Simulation summary

r2SCAN, with independent particles gives trigonal Sc2Zr3N4 (space group P-3m1) a film extinction coefficient at 365 nm of 1.20 and a Re(ñ) of the film at 365 nm of 2.46.
r2SCAN, with independent particles gives orthorhombic HoFe2Al (space group Pmma) a film extinction coefficient at 365 nm of 2.86 and a Re(ñ) of the film at 365 nm of 2.26.
r2SCAN with the gap of HSE06, with independent particles predicts that SrNb8O14 (space group Pbam) has a film extinction coefficient at 365 nm of 1.22 and a Re(ñ) of the film at 365 nm of 2.88.
r2SCAN+rVV10 with the gap of HSE06, with independent particles gives tetragonal ordered Ga0.5Al0.5Sb (space group P-4m2) a film extinction coefficient at 365 nm of 1.53 and a Re(ñ) of the film at 365 nm of 4.21.
r2SCAN, with independent particles predicts that trigonal Ta3Cr8Al (space group P3m1) has a film extinction coefficient at 365 nm of 3.57 and a Re(ñ) of the film at 365 nm of 2.95.
r2SCAN with the gap of HSE06, with independent particles predicts that InRuO4 (space group P21/c) has a film extinction coefficient at 365 nm of 1.18 and a Re(ñ) of the film at 365 nm of 2.87.
r2SCAN with the gap of HSE06, with independent particles predicts that Co2AlO4 (space group Imma) has a film extinction coefficient at 365 nm of 0.35 and a Re(ñ) of the film at 365 nm of 2.79.
r2SCAN with the gap of HSE06, with independent particles predicts that MnSnF6 (space group R-3) has a film extinction coefficient at 365 nm of 0.00 and a Re(ñ) of the film at 365 nm of 1.51.